We ran DFT-r2SCAN on a B substitutional complexed with a Pt substitutional (B(Si)–Pt(Si)) in silicon (in its lowest form at each charge) and found that its transition level above valence band (0/-1) is 0.57 eV, its pressure coefficient of the transition level's height above the valence band (0/-1) is -8 meV/GPa and its pressure coefficient of the transition level's depth below the conduction band (0/-1) is -9 meV/GPa.

We ran DFT-HSE06 on a Ni-on-Zr substitution (Ni(Zr)) in monoclinic zirconium dioxide (net spin 2 μB at charge 0 and 1 μB at charge -1) (remark: the same atoms are lower as another defect) and found that its transition level above valence band (0/-1) is 1.05 eV and its transition level below conduction band (0/-1) is 4.24 eV.

When antisite Si on the N sublattice complexed with a Ti-on-Si substitution (Si(N)–Ti(Si)) in β-silicon nitride (P63/m) (in its lowest form at each charge) is calculated with DFT-r2SCAN (remark: the spin is unsure; its two charges lie on unlike sites or axes; not checked against measurements), the transition level above valence band (+2/+1) is 1.04 eV, the pressure coefficient of the transition level's height above the valence band (+2/+1) is 93 meV/GPa and the pressure coefficient of the transition level's depth below the conduction band (+2/+1) is -79 meV/GPa.

When a S-on-O substitution (S(O)) in HZO (Pc) (on the O site with 2 Hf + 2 Zr neighbours at a mean 2.19 Å, net spin 0 μB at charge +4 and 1 μB at charge +3, in a metastable form at charge +3) is calculated with DFT-HSE06 (remark: it has rearranged away from the named sites; one charge is never the lowest (negative U)), the transition level above valence band (+4/+3) is 2.90 eV and the transition level below conduction band (+4/+3) is 2.72 eV.

We ran DFT-r2SCAN on a Si-on-Hf substitution complexed with a Si-on-Hf substitution (Si(Hf)–Si(Hf)) in m-hafnia (net spin 0 μB at charge -2 and 1 μB at charge -3, in a metastable form at charge -2) (remark: one charge is never the lowest (negative U); the pair isn't bound at some charges; one charge would lose its carrier to a band; this method missed its lab check) and found that its transition level above valence band (-2/-3) is 4.59 eV and its transition level below conduction band (-2/-3) is 0.00 eV.

We ran HISS on N on O's site next to interstitial H in bixbyite In2O3 (Ia-3) (net spin 0 μB at charge +2 and 1 μB at charge +1, in a metastable form at charge +2) (remark: one charge is never the lowest (negative U); this method missed its lab check) and found that its transition level above valence band (+2/+1) is 1.53 eV and its transition level below conduction band (+2/+1) is 2.02 eV.

When an adatom of Zr on free-standing monolayer ZrNCl (β) is calculated with DFT-HSE06 (remark: a shallow level, mostly set by the cell's size; depends on the cell's size; the same atoms are lower as another defect; such values missed their lab check), the transition level above valence band (+1/0) is 2.51 eV, the transition level below conduction band (+1/0) is 0.38 eV and the transition level relative to the vacuum level (+1/0) is -4.92 eV.

When a Rh-on-Zn substitution (Rh(Zn)) in MgO2Zn (Pmc21) (an ordered alloy) is calculated with DD-RSH-CAM (remark: less sure for a partly filled d or f shell; the host's gap may be too wide), the transition level above valence band (+3/+2) is 0.83 eV, the transition level below conduction band (+3/+2) is 4.91 eV, the transition level above valence band (+2/+1) is 1.82 eV, the transition level below conduction band (+2/+1) is 3.91 eV, the transition level above valence band (+1/0) is 2.87 eV and the transition level below conduction band (+1/0) is 2.87 eV.

We ran PBEsol on r2SCAN geometries on an Ta atom inserted into amorphous Si3N4 (mean over cells' lowest sites) (remark: not checked against measurements; a learned potential made the glass; the guest binds to a flaw of the glass in some cells; this method may prefer other sites; inside a band) and found that its transition level above valence band (+4/+3) is -0.40 eV.

We ran G₀W₀@r2SCAN + r2SCAN relaxation energies on Pd at an interstitial site (Pd(i)) in PZT 50/50 (R3m) (remark: a lower state may be missing; less sure for a partly filled d or f shell; a charge may not be stable; the host's gap is unsure; not converged with the cell's size; not checked against measurements) and found that its transition level above valence band (+2/+1) is 2.25 eV and its transition level above valence band (+1/0) is 2.45 eV.

When an extra Ag atom in hydrogenated amorphous silicon nitride (SiN:H) with 20% H (mean over cells' lowest sites) is calculated with HSE06 on r2SCAN geometries (remark: not checked against measurements; the glass is a bond-switching model; the guest binds to a flaw of the glass in some cells; charge or spin leaves the guest in some cells), the transition level above valence band (+2/+1) is 0.02 eV.

We ran DFT-HSE06 on vanadium (V, which isn't a vacancy) on Si's site in 3C-SiC (F-43m) (net spin 0 μB at charge +1 and 1 μB at charge 0) and found that its transition level above valence band (+1/0) is 1.16 eV and its transition level below conduction band (+1/0) is 1.06 eV.

When a Pd-on-Zn substitution (Pd(Zn)) in zinc telluride is calculated with G₀W₀@r2SCAN + r2SCAN+rVV10 relaxation energies (remark: spin-orbit coupling matters here, and is left out; less sure for a partly filled d or f shell; not converged with the cell's size; not checked against measurements), the transition level above valence band (-1/-2) is 1.81 eV.

When a Ge-on-La substitution complexed with an O self-interstitial (Ge(La)–O(i)) in hexagonal lanthana (P-3m1) (in its lowest form at each charge) is calculated with DFT-HSE06 (remark: the pair may not be bound; not checked against measurements), the transition level above valence band (+2/+1) is 0.85 eV, the pressure coefficient of the transition level's height above the valence band (+2/+1) is -70 meV/GPa and the pressure coefficient of the transition level's depth below the conduction band (+2/+1) is 75 meV/GPa.

We ran r2SCAN+rVV10 on tantalum ad-atom on a single freestanding sheet of 2H-phase MoS2 (remark: the same atoms are lower as another defect; such values missed their lab check) and found that its transition level above valence band (+1/0) is 0.87 eV, its transition level below conduction band (+1/0) is 0.90 eV and its transition level relative to the vacuum level (+1/0) is -5.29 eV.

We ran dielectric-dependent range-separated hybrid r2SCAN on germanium ad-atom on a single freestanding sheet of 2H-phase MoTe2 (remark: the defect holds the carrier little better than the perfect sheet does; a charge is only barely stable; such values missed their lab check) and found that its transition level above valence band (0/-1) is 1.82 eV, its transition level below conduction band (0/-1) is 0.08 eV and its transition level relative to the vacuum level (0/-1) is -3.58 eV.

We ran G₀W₀@r2SCAN + r2SCAN relaxation energies on a Pt-on-Be substitution (Pt(Be)) in α-beryllia (remark: spin-orbit coupling matters here, and is left out; less sure for a partly filled d or f shell; an unsure finite-size correction; the host's gap may be too narrow; not converged with the cell's size; not checked against measurements) and found that its transition level above valence band (-2/-4) is 9.26 eV.

We ran DFT-r2SCAN on a C-on-O substitution complexed with a Sn-on-Ga substitution (C(O)–Sn(Ga)) in beta-gallium(III) oxide (in its lowest form at each charge) (remark: its two charges lie on unlike sites or axes; not checked against measurements) and found that its transition level above valence band (+1/-1) is 2.27 eV, its pressure coefficient of the transition level's height above the valence band (+1/-1) is 16 meV/GPa and its pressure coefficient of the transition level's depth below the conduction band (+1/-1) is 29 meV/GPa.

When Fe at an interstitial site (Fe(i)) in YAG (yttrium aluminum garnet) (Ia-3d) is calculated with DD-RSH-CAM (remark: a lower state may be missing; less sure for a partly filled d or f shell; the carriers may be the host's own; a charge may not be stable; the host's gap may be too wide; this method missed its lab check), the transition level above valence band (+4/+3) is 0.85 eV and the transition level below conduction band (+4/+3) is 7.23 eV.

When a single Rh impurity atom in amorphous BN with sp² bonding (mean over cells' lowest sites) is calculated with DFT-r2SCAN (remark: not checked against measurements; the glass is a bond-switching model; the guest binds to a flaw of the glass in some cells), the transition level above valence band (+1/0) is 0.71 eV and the transition level above valence band (0/-1) is 1.47 eV.

When a Sn-on-Sb substitution (Sn(Sb)) in AlGaSb2 (P-4m2) (an ordered alloy) is calculated with r2SCAN+rVV10 with HSE06 band edges (remark: spin-orbit coupling matters here, and is left out; may be too deep; only probably shallow; this method missed its lab check), the transition level above valence band (0/-1) is 0.04 eV and the transition level below conduction band (0/-1) is 1.06 eV.

We ran DFT-HSE06 on a Si-on-Y substitution (Si(Y)) in cubic yttria (Ia-3) (on the Y site with 6 O neighbours at a mean 2.28 Å, net spin 0 μB at charge +1 and 1 μB at charge 0) (remark: one charge is never the lowest (negative U)) and found that its transition level above valence band (+1/0) is 4.95 eV and its transition level below conduction band (+1/0) is 0.71 eV.

We ran DD-r2SCAN on a Hf-on-Al substitution complexed with a Ti-on-Al substitution (Hf(Al)–Ti(Al)) in aluminum nitride (in its lowest form at each charge) (remark: its two charges lie on unlike sites or axes; not checked against measurements) and found that its transition level above valence band (+1/0) is 4.66 eV, its pressure coefficient of the transition level's height above the valence band (+1/0) is 13 meV/GPa and its pressure coefficient of the transition level's depth below the conduction band (+1/0) is 31 meV/GPa.

We ran DFT-HSE06 on an Os-on-Ti substitution (Os(Ti)) in rutile titania (net spin 2 μB at charge +2 and 3 μB at charge +1) (remark: depends on the cell's size) and found that its transition level above valence band (+2/+1) is 1.29 eV and its transition level below conduction band (+2/+1) is 2.13 eV.